Calculated properties

| crystal | system | functional | remark | result |
|---|---|---|---|---|
| C dangling bond (backed by three Si, a C adatom over a second-layer C) with added Cl near the interface of SiO2 on the polar faces of 4H-SiC | 0.4 Å into the amorphous SiO2 from interface 1, the Si face, (0001), of 4H-SiC against SiO2 | HSE06 | one site in one model; this method missed its lab check | isotropic C1̄3 HFC of the atom with the most spin, q = +1 129.4 MHz |
| C on O's site with added H near the interface of amorphous Al2O3 on amorphous InGaZn4O7 | 1.9 Å into the amorphous InGaZn4O7 from interface 1 | HSE06 | one site in one model; the passivant doesn't stay bonded at the defect; its depth differs with its charge; this method missed its lab check | isotropic C1̄3 HFC of the atom with the most spin, q = +2 82.0 MHz |